DFT results

According to r²SCAN, ruthenium monosilicide (RuSi) (Pm-3m) (in tension along [110], other stresses relaxed) has a distance between the Ru-Si neighbours that the load stretches most (at 0% tensile strain) of 2.523 Å, a distance between the Ru-Si neighbours that the load stretches most (at 1% tensile strain) of 2.539 Å, a distance between the Ru-Si neighbours that the load stretches most (at 2.5% tensile strain) of 2.563 Å and a distance between the Ru-Si neighbours that the load stretches most (at 5% tensile strain) of 2.604 Å.
According to rev-vdW-DF2, SiHCl₂* on Si-terminated tetragonal MoSi₂(112) precovered with 16.9 Si*/nm² (1.24 nm² cell) (remark: the surface itself rearranges; the layer rearranges into a lower form than its reference; the layer has a lower arrangement that the search missed) has a shortest bond from adsorbate Si to surface Si of 2.35 Å, a longest Cl-Si bond length within the adsorbate of 2.09 Å and a Si-H bond length within the adsorbate of 1.49 Å.
According to r²SCAN, a Cl atom occupying a La lattice site in Al₂La (Fd-3m) (remark: not checked against measurements) has a formation energy relative to that of Cl's most stable site (extreme Al-rich limit, where a native defect costs no energy) of 0.00 eV, a formation energy relative to that of Cl's most stable site (extreme La-rich limit, where a native defect costs no energy) of 1.68 eV and a formation energy relative to that of Cl's most stable site (chemical potentials midway between their two extremes) of 0.00 eV.
According to r²SCAN, a Zn atom (bonded to 4 O; 2.90 Å from the defect) at an O vacancy holding two H (charge +2; as one H on metal and a hydroxyl; the missing O was bonded to 1 In, 1 Ga and 1 Zn; nearest metals In at 2.0 Å, Ga at 2.0 Å, Zn at 2.5 Å, Zn at 2.9 Å and Ga at 2.9 Å) in amorphous InGaZnO4 (cooled at 3 K/ps) (remark: not checked against measurements; a learned potential made the glass; without the cell's charged background, about 0.2 eV higher per unit of positive charge; with the core hole its sign may differ) has an initial-state Zn 1s binding-energy shift (relative to its element's mean in the defect-free film) of 0.15 eV and an initial-state Zn 1s binding-energy shift (relative to the same atom without the defect) of 0.01 eV.